{"compound": "CdCoTc2O6", "space_group": "R3", "system": "transition: Curie", "method": "r²SCAN+U fit to orders, mean field", "mean-field TC from exchange constants fitted to the energies of magnetic configurations [K]": 721}
{"compound": "NaCrF6", "space_group": "R-3", "method": "r²SCAN+U fit to orders, mean field", "mean-field TC from exchange constants fitted to the energies of magnetic configurations [K]": 5}
{"compound": "pseudo-hollandite TlCr5Se8", "method": "r²SCAN fit to orders, mean field", "mean-field TC from exchange constants fitted to the energies of magnetic configurations [K]": 259}
{"compound": "RbMnCrF6", "space_group": "F-43m", "system": "transition: Curie", "observed": "RbMnCrF6 (RbNiCrF6 type, Fd-3m): Curie-Weiss temperature = -73.9 K", "method": "r²SCAN fit to orders", "mean-field TC from exchange constants fitted to the energies of magnetic configurations [K]": 116, "paramagnetic Curie temperature θp by total-energy mapping of magnetic orders [K]": 101, "spin-wave bandwidth from exchange constants fitted to magnetic orderings [meV]": 35, "magnon stiffness by total-energy mapping analysis [meV Å²]": 32}
{"compound": "MgV3O6", "space_group": "P1", "system": "transition: Curie", "method": "r²SCAN+U fit to orders, mean field", "mean-field TC from exchange constants fitted to the energies of magnetic configurations [K]": 226}
{"compound": "rhombohedral La2CoMnO6", "system": "transition: Curie", "method": "r²SCAN+U fit to orders, mean field", "mean-field TC from exchange constants fitted to the energies of magnetic configurations [K]": 355}
{"compound": "rhombohedral double perovskite Sr2CrOsO6", "system": "transition: Curie", "method": "r²SCAN+rVV10 fit to orders, mean field", "mean-field TC from exchange constants fitted to the energies of magnetic configurations [K]": 1020}
{"compound": "Cs4CaCr3I12", "space_group": "Im-3", "system": "transition: Curie", "method": "r²SCAN fit to orders, mean field", "mean-field TC from exchange constants fitted to the energies of magnetic configurations [K]": 544}
{"compound": "Cs3CoFeO5", "space_group": "Pm", "system": "transition: Curie", "method": "r²SCAN+U fit to orders, mean field", "mean-field TC from exchange constants fitted to the energies of magnetic configurations [K]": 1486}